Simulation summary

crystal	space group	functional	result
orthorhombic Y2TiCo2	Immm, orthorhombic	r²SCAN + SOC	magnetocrystalline anisotropy energy per unit volume 0.080 MJ/m³; MAE 0.016 meV per magnetic atom
CsNaTcI6	P312	r²SCAN+rVV10 shifted to the HSE06 gap	refractive index perpendicular to the c axis at 589 nm 2.50; refractive index for 589 nm light polarised parallel to the c-axis 2.33
rhombohedral Ba4Nb2TcO12	R3m, rhombohedral	HSE06	theoretical bandgap energy 1.54 eV
orthorhombic Mn4Pd5In	Pmmm, orthorhombic	r2SCAN	partial DOS of Mn 3d states at E_F per eV and Mn atom 0.095; partial DOS of Pd 4d states at E_F per eV and Pd atom 0.13; partial DOS of In 5s states at E_F per eV and In atom 0.033; partial DOS of In 5p states at E_F per eV and In atom 0.39